First-principles data

transition-state theory on rev-vdW-DF2//r2SCAN+rVV10 predicts that the reaction Mo(MeCp)(CO)2(NO) → O* + C8H7MoNO2* (Mo(MeCp)(CO)2(NO) = dicarbonyl(methylcyclopentadienyl)(nitrosyl)molybdenum) at a full inhibitor layer of butanethiol (bound by BuSH → C4H9S* + ½ H2; 5.6 per nm²), less one molecule per cell, on TiN(100) (clean surface) (A = 1.78 nm², P = 10 Pa) (remark: not checked against measurements; an unconfirmed saddle; the product can fall back, so it assumes a further step that takes 1 s; the reference layer relaxed to a lower form; with estimated vibrations) has a log10 of the net rate per site in s⁻¹, ignoring competing reactions (150 °C) of -25.1, a log10 of the net rate per site in s⁻¹, ignoring competing reactions (250 °C) of -22.1 and a log10 of the net rate per site in s⁻¹, ignoring competing reactions (350 °C) of -21.1.
r2SCAN+rVV10 gives H2Se on hydroxylated anatase TiO2(001) with 4.7 terminal OH per nm² (0.78 intact molecules per nm²) (remark: the real surface's reconstruction is left out) a deformation energy of the surface of 0.05 eV, a deformation energy of the adsorbate of 0.00 eV, an interaction energy of the deformed adsorbate and surface of -0.48 eV, a nonlocal dispersion term of the adsorption energy of -0.12 eV, a zero-point energy change on adsorption of 0.06 eV and a highest harmonic wavenumber of the adsorbate of 2412 cm-1.
HISS gives fluorine interstitial (F_i) in amorphous In-Zn oxide with In:Zn = 1:2 (site where it relaxes to a fluoride ion in the -1 charge state, d(F–Zn) = 1.88, 2.26, 2.30 Å, EF = EC, μ_F = ½E(F2)) (remark: a learned potential made the glass; not checked against measurements; one site in one model) a formation energy (charge -1) of -3.28 eV.
r2SCAN + Boltzmann transport with a constant relaxation time predicts that Ag4Sc (I4/m) (r2SCAN-optimized geometry) (remark: this method missed its lab check on Hall coefficients for a constant mean free path; a component's sign depends on the scattering that is assumed) has an ordinary weak-field Hall coefficient at 295 K (negative if electron-like) (field along a) of 1.06 ×10⁻¹⁰ m³/C, an ordinary weak-field Hall coefficient at 295 K (negative if electron-like) (field along c) of -0.816 ×10⁻¹⁰ m³/C and an ordinary weak-field Hall coefficient at 295 K (negative if electron-like) (averaged over directions) of 0.435 ×10⁻¹⁰ m³/C.
ωB97X-D3(BJ) gives gaseous IrOCl4⁺ (singlet, rearranged, cation of: tetrachlorooxoiridium) a zero-point energy of 0.235 eV, a lowest harmonic wavenumber of 43 cm-1 and a highest harmonic wavenumber of 1097 cm-1.
DFT-HSE06 predicts that an undercoordinated Si site (one dangling bond, three bonds to Si) near the interface of a nitrided SiO2 film with its Si(001) substrate (depth in Si = 1.4 Å, relative to interface 1) (remark: one site in one model; one charge is only metastable; this method failed its lab check) has a transition level above valence band of Si (+1/0) of -0.08 eV.
DFT-PBEsol gives Si–vacancy pair on the Rh sublattice in RhSi (P2_13) (remark: not checked against measurements) a binding energy (positive if they attract) (Rh vacancy and Si on Rh's site) of -0.05 eV.
r2SCAN+rVV10 predicts that wurtzite AlN alloyed with Zn and Si at 8.33% and 8.33% of the cation sites, respectively ((0001) layer biaxially strained by +3%, one Al40Zn4Si4N48 quasirandom cell, no configurational averaging) (remark: not checked against measurements) has a longitudinal sound speed along c at open circuit of 10.00 km/s.
optB86b-vdW on r2SCAN geometries gives Li impurity in TiSi2 (Fddd) (rich limits from the elemental reference phases or the onset of spontaneous vacancy formation, neglecting secondary compound phases) (remark: not checked against measurements) an equilibrium activation energy of diffusion as an interstitial, from its most stable site (Ti-rich) of 2.09 eV and an equilibrium activation energy of diffusion as an interstitial, from its most stable site (Si-rich) of 1.78 eV.
rev-vdW-DF2 gives the reaction CH3NH* → CH2NH* + H* on Al/Ir-terminated IrAl(110) a C-H distance in the transition state (breaking bond) of 1.46 Å, a magnitude of the transition state's imaginary frequency (rigid slab) of 768 cm-1, a net Bader charge on the adsorbate in the transition state of -0.62 e and a zero-point correction to the forward barrier of -0.14 eV.
rev-vdW-DF2 predicts that the band of the umbrella of NH3 bonded to Ga (3 modes per cell) on GaN(0001), with NH2 on three in four of the top Ga atoms and NH3 on the rest (1.0 nm² cell) (remark: not checked against measurements; the slab has an unscreened polarization field) has an infrared intensity (per cell, field normal to the surface) of 91 km/mol.
CCSD(T)//PBE0-D3(BJ) gives the gas-phase reaction MoH6 + NH3 → MoH5(NH2) + H2 (remark: not checked against measurements; the reactants first form a complex; the barrier from the reactants' complex may be much higher) an activation enthalpy at 298 K (one step, from separated reactants) of -25.6 kJ/mol.
HSE06 (relaxed in HSE06) predicts that fluorine substituting for oxygen in amorphous InGaZnO4 with a low density of 5.24 g/cm³ (O site, d(Ga–O) = 1.82, 1.89 Å and d(Zn–O) = 2.03 Å in the defect-free cell) (remark: a learned potential made the glass; not checked against measurements; one site in one model) has a reaction energy of filling the O vacancy (negative if favourable) (from ½F2, charge 0 when empty and +1 when filled, Fermi level at the conduction band minimum) of -4.68 eV and a reaction energy of filling the O vacancy (negative if favourable) (from ½F2, charge +2 when empty and +1 when filled, Fermi level at the conduction band minimum) of -4.30 eV.
r2SCAN+rVV10 predicts that the reaction HfCl4 → HfCl3* + Cl* (opening one of the surface's Si-O bonds) on Cl-terminated α-cristobalite SiO2(101) (4.9 Cl/nm²) (1.63 nm² surface unit cell) has a Bader charge of the reacting Si atom at the transition state of 3.26 e, a Bader charge of the reacting O atom at the transition state of -1.55 e, a Bader charge of the reacting Hf atom at the transition state of 2.46 e and a Bader charge of the reacting Cl atom at the transition state of -0.74 e.
optB86b-vdW on r2SCAN geometries predicts that vacancy-mediated migration of Mn in AlNi (Pm-3m) (Ni-site substitutional–vacancy pair, vacancy also on the Ni site) has a magnetic moment of Mn (in the lowest state) of 1.87 μB.
PBE0-D3(BJ)//ωB97X-D3(BJ) gives the gas-phase dissociation InHMeCl → InMeCl + H (remark: not checked against measurements) a bond dissociation energy at 0 K of 2.76 eV.
DFT-PBEsol predicts that Y-doped polar orthorhombic ZrO2 (Pca2₁) with Y on 6.25% of cation sites and charge-compensating vacancies on 1.56% of O sites (cell and ions relaxed to zero stress, single Zr30Y2O63 SQS cell) has a mean static permittivity (at fixed strain) of 26.5, a mean optical permittivity of 5.42, a static permittivity along the long axis a (at fixed strain) of 22.4, a static permittivity along b (at fixed strain) of 28.3 and a static permittivity along the polar axis c (at fixed strain) of 29.0.
DFT-r2SCAN predicts that an O atom (bonded to 3 In; 2.75 Å from the defect) at an O vacancy holding two H (charge 0; as two H on metals; the missing O was bonded to 4 In; nearest metals In at 1.8 Å, In at 2.4 Å, In at 2.5 Å, In at 3.1 Å and In at 3.7 Å) in In2O3 (amorphous) (remark: not checked against measurements; a learned potential made the glass; with the core hole its sign may differ) has an initial-state O 1s binding-energy shift (relative to its element's mean in the defect-free film) of -0.58 eV and an initial-state O 1s binding-energy shift (relative to the same atom without the defect) of -0.29 eV.
transition-state theory with Eckart tunneling on r2SCAN-D4//ωB97X-D3(BJ) gives the addition reaction MoO2Br2 + CH4 → Mo(CH3O)(OH)Br2 in the gas phase (remark: not checked against measurements; needs a change of spin, so may be far slower; may be far slower at low pressure; a path in another spin may be far faster) a log10 of the rate constant in cm³ molecule⁻¹ s⁻¹ (100 °C, singlet path, high-pressure limit) of -58.0, a log10 of the rate constant in cm³ molecule⁻¹ s⁻¹ (200 °C, singlet path, high-pressure limit) of -48.5, a log10 of the rate constant in cm³ molecule⁻¹ s⁻¹ (300 °C, singlet path, high-pressure limit) of -42.3 and a log10 of the rate constant in cm³ molecule⁻¹ s⁻¹ (400 °C, singlet path, high-pressure limit) of -37.9.
r2SCAN+rVV10 predicts that a free-standing β-Ga2O3 (001) slab (C2/m phase) with 6 cation layers (indexed on a 12.2 × 3.0 × 5.8 Å cell, 2×1 cell, with 2 × (O replaced by NH) on each face per 37 Å² cell) (remark: not checked against measurements) has a mean bond length of O bound to 3 cations (at the surface) of 1.90 Å, a mean Bader charge of O bound to 3 cations (at the surface) of -1.30 e, a mean bond length of O bound to 4 cations (at the surface) of 2.02 Å and a mean Bader charge of O bound to 4 cations (at the surface) of -1.31 e.
LAK on r2SCAN geometries predicts that an O atom (bonded to 2 In and 1 Ga; 3.79 Å from the defect) at an O vacancy (charge +2; the missing O was bonded to 3 In and 1 Ga; nearest metals In at 2.2 Å, Ga at 2.3 Å, In at 2.5 Å, In at 2.6 Å and Ga at 3.8 Å) in a-In-Ga-O (cation ratio In:Ga = 1:1) (remark: such values missed their lab check; a learned potential made the glass) has a quadrupole coupling C_Q of ¹⁷O of 4.34 MHz.
optB88-vdW//r2SCAN+rVV10 gives the reaction Hf(NMe2)4 → C8H23HfN4* + H* (by C-H scission; Hf(NMe2)4 = tetrakis(dimethylamido)hafnium) at a full inhibitor layer of 1,3-dimethylimidazol-2-ylidene (bound by IMe → C5H7N2* + ½ H2; 3.8 per nm²) on bare Ru(0001) surface (1.57 nm² surface unit cell) (remark: not checked against measurements; a product has no bond to the surface, and might desorb) a reaction energy (from the separated reactants to the adsorbed products) of 0.42 eV.
a collision-limit estimate on PBE0-D3(BJ) with Lindemann falloff predicts that the gas-phase reaction SiCl3N(CH3)2 → SiCl3NCH3 + CH3 (remark: not checked against measurements) has a log10 of an upper bound on the rate constant in s⁻¹ (300 °C, in 100 Pa of N2) of -12.7.
transition-state theory on rev-vdW-DF2//r2SCAN+rVV10 gives the reaction MoO2(acac)2 → C10H13MoO6* + H* (by C-H scission; MoO2(acac)2 = bis(acetylacetonato)dioxomolybdenum) at a full inhibitor layer of bis(dimethylamino)dimethylsilane (bound by SiMe2(NMe2)2 → SiC6H17N2* + ½ H2; 2.0 per nm²) on bare Mo(110) surface (A = 1.54 nm², P = 10 Pa) (remark: not checked against measurements; the adsorbed precursor is ionized, so this holds only at about one per cell; the inhibitors move aside, over an unknown barrier; with estimated vibrations) a Arrhenius activation energy of the reaction from the adsorbed state (250 °C) of 0.79 eV and a log10 of the rate constant of the reaction from the adsorbed state in s⁻¹ (250 °C) of 1.8.
PBEsol on r2SCAN+rVV10 geometries predicts that N substituting for O at a (011)-oriented head-to-tail 90° domain wall in ferroelectric orthorhombic Hf0.5Zr0.5O2 (Pca21) (a twin that exchanges b and c, by the operation (a,c,b), cations ordered in planes that alternate along a, charge -1, defect at (0.25, 0.75, 0.75) of the non-polar parent's cell, 3-fold O site, one defect per 75 Å² of wall, wall moving with oxygen staying in its cation tetrahedron) (remark: not checked against measurements) has a barrier for the same area of wall without the defect of 0.068 eV.
ωB97M-V//ωB97X-D3(BJ) gives the gas-phase dissociative electron attachment e⁻ + CH2(SiH3)2 → SiH3CH2SiH2 + H⁻ (parent molecule: 1,3-disilapropane) (remark: not checked against measurements) a thermochemical threshold energy at 0 K of 3.16 eV.
PBEsol + Landauer transport predicts that the Σ13 (431)[-111] symmetric tilt grain boundary in fluorite NiSi2 (remark: the same calculation in r2SCAN missed its lab check on pure metals' clean boundaries) has a specific resistance of 3.23 fΩ m², a mean electron reflection probability of 65.5 % and a Landauer conductance per area of 0.2028 ×10¹⁵ S/m².
rev-vdW-DF2//r2SCAN+rVV10 predicts that H2O2 on fluorinated monoclinic ZrO2(-111) with 18.0 F/nm² (0.75 intact molecules per nm²) (remark: not checked against measurements; the surface is metastable, as it has a lower form; a bond of the surface opens) has an adsorption energy (negative if bound) of -0.90 eV.
CCSD(T)//ωB97X-D3(BJ) predicts that gaseous SiH3(CH2Ph) (name: (benzyl)silane) (remark: not checked against measurements) has a vertical ionization energy of 8.79 eV and an adiabatic ionization energy of 8.47 eV.
r2SCAN+rVV10//rev-vdW-DF2 gives SiN(CH3)2* ⟶ N(CH3)2* + Si* at the Ni-terminated (100) facet of δ-phase Ni2Si (lattice constants b < a < c) (remark: not checked against measurements; the surface itself rearranges) a reaction energy (each species adsorbed separately) of 0.20 eV.
DFT (LDA) gives wurtzite GaN with Sc on 33.3% of the cation sites ((0001) film at +2% biaxial strain, one quasi-random Ga32Sc16N48 cell) (remark: not checked against measurements) a static permittivity perpendicular to c (at fixed strain) of 11.41 and a static permittivity along c (at fixed strain) of 15.42.
CCSD(T)//ωB97X-D3(BJ) gives the reaction RuFCl(g) → RuCl(g) + F(g) (remark: not checked against measurements) a bond dissociation energy at 0 K of 4.99 eV.